- gaseous Mo(N(CH3)2)3(CH3): ωB97M-V//ωB97X-D3(BJ) (remark: a ground state's spin is unsure) spin-splitting energy E(S = 1) − E(S = 0) 3.3 kJ mol⁻¹
- alpha-quartz silica (P3$_{2}$21), Ga$_{Si}$-Ge$_{Si}$ pair, charge 0, spin 1/2, about C1 symmetry, nucleus: Si with 4 O at 1.60 to 1.62 Å, 3.62 Å from the atom with the most spin: HSE06 (remark: HSE06, which gave the structure, may spread the hole too far; the isotropic part lacks core polarization) ²⁹Si principal hyperfine coupling constant (smallest in magnitude) 0.69 MHz, intermediate-magnitude principal value of the ²⁹Si hyperfine tensor 1.57 MHz, largest-magnitude principal component of A(²⁹Si) 1.69 MHz